At the r2SCAN+rVV10 with HSE06 band edges level, the TaS₃(101̄)/SnO₂(100) interface (remark: this method failed a lab check: a barrier's change between two metals on one substrate) shows an electron injection barrier of -0.259 eV and a hole injection barrier of 3.11 eV. At the r2SCAN+rVV10 with HSE06 band edges level, Pnma Co2Si(100) on F-43m BN(110), fit 2 (remark: this method failed a lab check: a barrier's change between two metals on one substrate) shows an electron injection barrier of 3.16 eV and a hole injection barrier of 2.64 eV. According to r2SCAN+rVV10 with HSE06 band edges, ML InSe/Al(100) (remark: this method failed a lab check: a barrier's change between two contacts, against spectra) has an electron injection barrier of 0.357 eV and a hole injection barrier of 2.06 eV. According to r2SCAN+rVV10 with HSE06 band edges, the Ta₂Se₃(101̄)/Rb₂Te(110) interface (remark: this method failed a lab check: a barrier's change between two metals on one substrate) has an electron injection barrier of 1.53 eV and a hole injection barrier of 0.988 eV. According to r2SCAN with HSE06 band edges, Ni on GaP(001) (remark: this method failed a lab check: a barrier's change between two contacts on one III–V crystal; this method failed a lab check: a barrier's change between two nitrides or other such compounds on Si or Ge) has an electron injection barrier of 1.19 eV and a hole injection barrier of 1.05 eV. Experiment gives Ni on GaP a Schottky barrier for electrons of 1.27 eV (300 K, n-type, highest reported value). According to r2SCAN+rVV10 with HSE06 band edges, ML arsenene/Au(111) (remark: this method failed a lab check: a barrier's change between two contacts, against spectra) has an electron injection barrier of 0.744 eV and a hole injection barrier of 1.36 eV. According to r2SCAN+rVV10 with HSE06 band edges, the Ti(0001)/PbO(100) interface (remark: this method failed a lab check: a barrier's change between two metals on one substrate) has an electron injection barrier of 0.440 eV and a hole injection barrier of 2.46 eV. According to r2SCAN+rVV10 with HSE06 band edges, Pd(111)/SiO₂(0001) (quartz structure) has an electron injection barrier of 2.97 eV. Experiment gives Pd on SiO2 (amorphous) a Schottky barrier for electrons of 4.2 eV (film). According to r2SCAN+rVV10 with HSE06 band edges, the Ru(0001)/YAlO₃(001) interface, fit 2 (remark: this method failed a lab check: a barrier's change between two metals on one substrate) has an electron injection barrier of 3.45 eV and a hole injection barrier of 3.90 eV. According to r2SCAN+rVV10 with HSE06 band edges, the NiSi₂(111)/cubic ZnS(111)B interface, fit 3 (remark: this method failed a lab check: a barrier's change between two metals on one substrate) has an electron injection barrier of 1.54 eV and a hole injection barrier of 1.86 eV. According to r2SCAN with hybrid band edges, an amorphous Si₀.₈Al₀.₂O₀.₇₆N₀.₇₆/4H-SiC gate stack (remark: a learned potential made the glass; this method failed a lab check: barrier for electrons) has an electron injection barrier of 1.94 eV. At the r2SCAN+rVV10 with HSE06 band edges level, Fm-3m Au(111) on Fm-3m SrO(100) (remark: this method failed a lab check: a barrier's change between two metals on one substrate) shows an electron injection barrier of 3.15 eV and a hole injection barrier of 1.62 eV. At the r2SCAN+rVV10 with HSE06 band edges level, the Mo₂C(010)/GaF₃(011̄2) interface (remark: this method failed a lab check: a barrier's change between two metals on one substrate) shows an electron injection barrier of 2.00 eV and a hole injection barrier of 5.76 eV. According to r2SCAN+rVV10 with HSE06 band edges, the ScPt(110)/InOF(011) interface (remark: this method failed a lab check: a barrier's change between two metals on one substrate) has an electron injection barrier of -0.239 eV and a hole injection barrier of 3.38 eV. At the r2SCAN+rVV10 with HSE06 band edges level, the Cu₃Sn(001)/AlN(101̄0) interface, fit 2 (remark: this method failed a lab check: a barrier's change between two metals on one substrate) shows an electron injection barrier of 2.93 eV and a hole injection barrier of 2.72 eV. At the r2SCAN+rVV10 with HSE06 band edges level, the HfSi(001)/SiO₂(110) (I4̄2d) interface (remark: this method failed a lab check: a barrier's change between two metals on one substrate) shows an electron injection barrier of 3.10 eV and a hole injection barrier of 4.73 eV. According to r2SCAN+rVV10 with HSE06 band edges, ML WSi₂N₄/Pt(100) (remark: this method failed a lab check: a barrier's change between two contacts, against spectra) has an electron injection barrier of 1.88 eV and a hole injection barrier of 0.814 eV. According to r2SCAN+rVV10 with HSE06 band edges, the Ta₂C(101̄0)/TeO₂(101) interface (remark: this method failed a lab check: a barrier's change between two metals on one substrate) has an electron injection barrier of 1.92 eV and a hole injection barrier of 2.20 eV. At the r2SCAN+rVV10 with HSE06 band edges level, the Au(111)/RbBr(100) interface (remark: this method failed a lab check: a barrier's change between two metals on one substrate) shows an electron injection barrier of 2.99 eV and a hole injection barrier of 2.37 eV. At the r2SCAN with HSE06 band edges level, the NiAs/InP(110) contact (remark: this method failed a lab check: a barrier's change between two contacts on one III–V crystal; this method failed a lab check: a barrier's change between two nitrides or other such compounds on Si or Ge) shows an electron injection barrier of 0.296 eV and a hole injection barrier of 1.04 eV. According to r2SCAN+rVV10 with HSE06 band edges, Fm-3m Rh(100) on Fm-3m CaS(100) (remark: this method failed a lab check: a barrier's change between two metals on one substrate) has an electron injection barrier of 1.18 eV and a hole injection barrier of 2.22 eV. At the r2SCAN+rVV10 with HSE06 band edges level, the Ta₅N₆(0001)/InF₃(0001) interface (remark: this method failed a lab check: a barrier's change between two metals on one substrate) shows an electron injection barrier of 0.0646 eV and a hole injection barrier of 6.37 eV. According to r2SCAN+rVV10 with HSE06 band edges, Fm-3m Al(100) on C2/c Lu2SiO5(10-1) (remark: this method failed a lab check: a barrier's change between two metals on one substrate) has an electron injection barrier of 1.47 eV and a hole injection barrier of 5.05 eV. According to r2SCAN+rVV10 with HSE06 band edges, the PdTe₂(0001)/hexagonal CdS(101̄0) interface (remark: this method failed a lab check: a barrier's change between two metals on one substrate) has an electron injection barrier of 0.897 eV and a hole injection barrier of 1.29 eV. At the r2SCAN+rVV10 with HSE06 band edges level, Fm-3m Au(100) on C2/m Al2O3(100) (remark: this method failed a lab check: a barrier's change between two metals on one substrate) shows an electron injection barrier of 2.87 eV and a hole injection barrier of 3.77 eV. Experimentally, Au on Al2O3 (amorphous) has a Schottky barrier for electrons of 4.1 eV (ALD film on (100) Si, not crystallized, internal photoemission). According to r2SCAN with HSE06 band edges, the ErSb/BP(001) contact (remark: this method failed a lab check: a barrier's change between two contacts on one III–V crystal; this method failed a lab check: a barrier's change between two nitrides or other such compounds on Si or Ge; 4f levels left out) has an electron injection barrier of 1.10 eV and a hole injection barrier of 0.846 eV. According to r2SCAN with HSE06 band edges, the Sr/Si(110) contact has an electron injection barrier of 0.377 eV and a hole injection barrier of 0.742 eV. At the r2SCAN+rVV10 with HSE06 band edges level, the HfSiS(001)/KH(100) interface (remark: this method failed a lab check: a barrier's change between two metals on one substrate) shows an electron injection barrier of 3.95 eV and a hole injection barrier of 0.553 eV. At the r2SCAN+rVV10 with HSE06 band edges level, P-3m1 NiTe2(0001) on Fm-3m HgF2(111) (remark: this method failed a lab check: a barrier's change between two metals on one substrate) shows an electron injection barrier of 0.00563 eV and a hole injection barrier of 2.48 eV. According to r2SCAN+rVV10 with HSE06 band edges, the WC(101̄0)/SnSe(100) (Pnma) interface (remark: this method failed a lab check: a barrier's change between two metals on one substrate) has an electron injection barrier of 0.749 eV and a hole injection barrier of 0.234 eV. According to r2SCAN+rVV10 with HSE06 band edges, the TiN(100)/Ar(100) interface (remark: this method failed a lab check: a barrier's change between two metals on one substrate) has an electron injection barrier of 1.99 eV and a hole injection barrier of 8.42 eV. According to r2SCAN+rVV10 with HSE06 band edges, the MnPt(101)/ZnSiN₂(010) interface (remark: this method failed a lab check: a barrier's change between two metals on one substrate) has an electron injection barrier of 2.51 eV and a hole injection barrier of 2.37 eV.